Simulation summary

## ZnSiN2 (R-3m), at 4 GPa
PET-OMat-S+D3(BJ) (machine-learned potential) results
mean lattice thermal conductivity at 300 K: 15.00 W/(m K)
lattice thermal conductivity across the c axis at 300 K: 18.07 W/(m K)
lattice thermal conductivity along the c axis at 300 K: 8.883 W/(m K)
mean lattice thermal conductivity at 300 K with a single isotope of each element: 15.51 W/(m K)

## ordered Li2S0.5Se0.5 (P4/mmm)
DFT (LDA) results
bulk modulus: 42 GPa

## SrGaPO (P3m1)
DFT-PBEsol results
static dielectric constant: 13

## ordered Sr0.75Ca1.25As (C2), +2.25% [010]/[001] shear strain
rev-vdW-DF2 results
energy relative to the unstrained cell: 0.667 meV/atom
shear stress: 0.414 GPa

## Ga7As6Bi (I-4m2)
DFT-PBEsol results
bulk modulus: 63 GPa

## CsPbBr3 (Cmcm), +3.6% equibiaxial strain in (010), other strain components zero
DFT-HSE06 results
theoretical band gap: 3.5 eV

## ordered Cd0.25Hg0.75Te (P-4m2)
PET-MAD-S 1.6 (machine-learned potential) results
remark: without LO-TO splitting
highest zone-center phonon: 142 cm⁻¹

## BaClBr (Pnma)
DFT-HSE06 results
theoretical band gap: 6.2 eV